Compound; Theory; Remark; Result
In0.25Ga0.75As0.25Sb0.75/In0.25Al0.1875Ga0.5625As0.25Sb0.75 heterojunction on InAs(001); HSE06 + SOC; -; "ΔEc (second layer relative to the first layer) 0.203 eV; ΔEv (first layer relative to the second layer) 0.0936 eV; calculated band gap of the first layer 0.347 eV; calculated band gap of the second layer 0.643 eV"
In0.8125Ga0.1875As0.6875P0.3125/In0.375Al0.625As0.75P0.25 heterojunction on InP(001); HSE06 + SOC; -; "ΔEc (second layer relative to the first layer) 0.775 eV; ΔEv (first layer relative to the second layer) 0.247 eV; calculated band gap of the first layer 0.728 eV; calculated band gap of the second layer 1.75 eV"
InAs/In0.25Al0.75As0.5Sb0.5 heterojunction on InP(001); HSE06 + SOC; -; "ΔEc (second layer relative to the first layer) 1.14 eV; ΔEv (first layer relative to the second layer) -0.0152 eV; calculated band gap of the first layer 0.319 eV; calculated band gap of the second layer 1.44 eV"
Al0.625Ga0.375N/AlN on Al0.3125Ga0.6875N(10−10); HSE06 + SOC; -; "ΔEc (second layer relative to the first layer) 0.523 eV; calculated band gap of the first layer 4.51 eV; calculated band gap of the second layer 5.32 eV"
InxGa1−xAs (x = 0.5)/AlxGa1−xAs (x = 0.4375) heterojunction on AlAs(001); HSE06 + SOC; -; "ΔEc (second layer relative to the first layer) 0.708 eV; ΔEv (first layer relative to the second layer) 0.417 eV; calculated band gap of the first layer 0.767 eV; calculated band gap of the second layer 1.89 eV"
InxGa1−xP (x = 0.1875)/ZnS1−xSex (x = 0.75) heterojunction on In0.25Ga0.75P(110); HSE06 + SOC; this method failed a lab check: barrier for electrons; ΔEc (second layer relative to the first layer) -0.228 eV
HgxCd1−xTe (x = 0.375)/Hg0.375Cd0.625S0.3125Te0.6875 heterojunction on CdTe(110); HSE06 + SOC; -; "ΔEc (second layer relative to the first layer) -0.379 eV; ΔEv (first layer relative to the second layer) 0.123 eV; calculated band gap of the first layer 0.603 eV; calculated band gap of the second layer 0.347 eV"
In0.3125Ga0.6875As/In0.6875Ga0.3125P on In0.25Ga0.75As(001); HSE06 + SOC; -; "ΔEc (second layer relative to the first layer) 0.322 eV; ΔEv (first layer relative to the second layer) 0.471 eV; calculated band gap of the first layer 0.809 eV; calculated band gap of the second layer 1.60 eV"
NaSbO3/LaAlO3 on NdGaO3(001); a dielectric-dependent hybrid + SOC; this method failed a lab check: barrier for electrons; ΔEc (second layer relative to the first layer) 2.76 eV
ZnxCd1−xSe (x = 0.375)/ZnxMg1−xSe (x = 0.25) heterojunction on InP(001); HSE06 + SOC; -; "ΔEc (second layer relative to the first layer) 0.847 eV; ΔEv (first layer relative to the second layer) 0.643 eV; calculated band gap of the first layer 1.62 eV; calculated band gap of the second layer 3.11 eV"
KNbO3/SrSnO3 heterojunction on PbSnO3(001); a dielectric-dependent hybrid + SOC; this method failed a lab check: barrier for electrons; ΔEc (second layer relative to the first layer) 0.643 eV
InxGa1−xAs (x = 0.625)/In0.3125Al0.6875As0.5P0.5 heterojunction on InP(001); HSE06 + SOC; -; "ΔEc (second layer relative to the first layer) 0.735 eV; ΔEv (first layer relative to the second layer) 0.404 eV; calculated band gap of the first layer 0.536 eV; calculated band gap of the second layer 1.67 eV"
CdSe/Zn0.4375Cd0.5625Te on ZnTe(001); HSE06 + SOC; -; "ΔEc (second layer relative to the first layer) 0.971 eV; ΔEv (first layer relative to the second layer) -0.878 eV; calculated band gap of the first layer 1.38 eV; calculated band gap of the second layer 1.47 eV"
In0.1875Ga0.8125As/AlAs0.3125P0.6875 on GaAs(001); HSE06 + SOC; -; "ΔEc (second layer relative to the first layer) -0.0293 eV; ΔEv (first layer relative to the second layer) 0.875 eV; calculated band gap of the first layer 1.03 eV; calculated band gap of the second layer 1.88 eV"
GaAs0.5Sb0.5/In0.1875Al0.8125As on In0.25Ga0.75As(001); HSE06 + SOC; -; "ΔEc (second layer relative to the first layer) 0.129 eV; ΔEv (first layer relative to the second layer) 0.995 eV; calculated band gap of the first layer 0.824 eV; calculated band gap of the second layer 1.95 eV"
Si0.5Ge0.40625Sn0.09375/Si heterojunction on Si0.875Ge0.125(001); HSE06 + SOC; -; "ΔEc (second layer relative to the first layer) -0.198 eV; ΔEv (first layer relative to the second layer) 0.692 eV; calculated band gap of the first layer 0.553 eV; calculated band gap of the second layer 1.05 eV"